Calculated properties

We ran HISS on Zr-site Co in SiZr2 (#140) (1 out of 16) and found that its average DOS within approximately ±0.4 eV of the Fermi level is 0.426 states/eV per atom, its spin polarization near EF is 3.61 %, its total spin moment per cell is 3.115 μ_B and its largest on-site spin moment is 2.151 μ_B.
When Si-site Al (site 4 of 5) in C6GeSi5 (#8) (doped with 4% aluminum) is calculated with HISS, the average DOS within approximately ±0.4 eV of the Fermi level is 0.052 states/eV per atom.
When a neutral Si vacancy in BaCaGa2Si2 (P63/mmc) (36-atom cell) is calculated with DFT (LDA), the average DOS within approximately ±0.4 eV of the Fermi level is 0.438 states/eV per atom.
We ran vdW-DF3-opt1 on a neutral O interstitial defect in As4Sc5Se (#71) (cell size N_atoms = 30) and found that its average DOS within approximately ±0.4 eV of the Fermi level is 0.170 states/eV per atom.
When neutral Sn on the Ge site (next to 3 Ge and 1 Sn) in ordered Sn0.4Ge0.6 (#80) (cell size N_atoms = 30) is calculated with DFT-HSE06, the average DOS within approximately ±0.4 eV of the Fermi level is 0.026 states/eV per atom.
We ran DFT-PBEsol on Ta-site Zr in ordered Ta0.5Nb0.5W (#216) (doped with 25% zirconium) and found that its average DOS within approximately ±0.4 eV of the Fermi level is 0.788 states/eV per atom.
We ran DFT-r2SCAN on a neutral N interstitial defect in Cu6GeZn5 (#10) (cell size N_atoms = 24) and found that its average DOS within approximately ±0.4 eV of the Fermi level is 0.236 states/eV per atom.
When Si-site Al in As2CdSi (#115) (1 out of 8) is calculated with SOGGA, the average DOS within approximately ±0.4 eV of the Fermi level is 0.247 states/eV per atom.
We ran rev-vdW-DF2 on Al6Cu3Mn (#156) and found that its average DOS within approximately ±0.4 eV of the Fermi level is 0.367 states/eV per atom, its spin polarization near EF is -34.78 % and its largest on-site spin moment is 1.464 μ_B.
We ran DFT-HSE06 on Co2Cu2In3Sb3 (#156) and found that its average DOS within approximately ±0.4 eV of the Fermi level is 0.327 states/eV per atom.
We ran r2SCAN+D3(BJ)-ATM on Ag-site Mg in AgCu5Zn4 (#123) (1 out of 4) and found that its average DOS within approximately ±0.4 eV of the Fermi level is 0.237 states/eV per atom.
When a neutral missing S atom (site 2 of 3) in ordered Hf0.5Zr0.5S1.5Te0.5 (#164) (cell size N_atoms = 36) is calculated with MS0, the average DOS within approximately ±0.4 eV of the Fermi level is 0.357 states/eV per atom.
When a neutral missing C atom (site 1 of 3) in ordered Hf0.2Zr0.8C (#12) (cell size N_atoms = 30) is calculated with DFT-HSE06, the average DOS within approximately ±0.4 eV of the Fermi level is 0.110 states/eV per atom.
When a neutral Hf vacancy in HfAg3S4 (P-43m) (32-atom cell) is calculated with vdW-DF2, the average DOS within approximately ±0.4 eV of the Fermi level is 0.731 states/eV per atom.
When CoO6PbRu (#149) is calculated with r2SCAN-L, the average DOS within approximately ±0.4 eV of the Fermi level is 0.466 states/eV per atom, the spin polarization near EF is 37.05 % and the largest on-site spin moment is 0.920 μ_B.
We ran DFT-r2SCAN on Al-site Mg in NiAs-type AlAs (#194) (1 out of 18) and found that its average DOS within approximately ±0.4 eV of the Fermi level is 0.255 states/eV per atom.
We ran DFT-r2SCAN on Ba8IrSr6 (#148) and found that its average DOS within approximately ±0.4 eV of the Fermi level is 1.228 states/eV per atom.
When a neutral missing Zn atom (next to 1 Ca, 6 Co and 7 Zn) in CaCo5Zn7 (#5) (cell size N_atoms = 26) is calculated with DFT-HSE06, the average DOS within approximately ±0.4 eV of the Fermi level is 0.245 states/eV per atom, the spin polarization near EF is 16.90 %, the total spin moment per cell is 16.12 μ_B and the largest on-site spin moment is 1.988 μ_B.
When Al-site Zn (next to 4 Co and 4 Ni) in Al4CoNi3 (#47) (1 out of 16) is calculated with OFR2, the average DOS within approximately ±0.4 eV of the Fermi level is 0.514 states/eV per atom.
When AuCuSi (F-43m) is calculated with DFT-r2SCAN (remark: doubtful), the average DOS within approximately ±0.4 eV of the Fermi level is 0.377 states/eV per atom.
When In substituting for Mg in MgSc3Au2 (Pmc21) (1 in 4) is calculated with HSEsol, the average DOS within approximately ±0.4 eV of the Fermi level is 0.436 states/eV per atom.
When MgCu2O3 (Pmmn) is calculated with LDA+U, the average DOS within approximately ±0.4 eV of the Fermi level is 0.351 states/eV per atom.
When Pd-site Au in Al3PdRh2 (#123) (1 out of 4) is calculated with MVS, the average DOS within approximately ±0.4 eV of the Fermi level is 0.308 states/eV per atom.
When a neutral Co vacancy in Ba2Cu2CoO2S2 (I4/mmm) (36-atom cell) is calculated with DFT-PBEsol, the average DOS within approximately ±0.4 eV of the Fermi level is 0.409 states/eV per atom, the spin polarization near EF is -53.02 %, the total spin moment per cell is 6.397 μ_B and the largest on-site spin moment is 1.974 μ_B.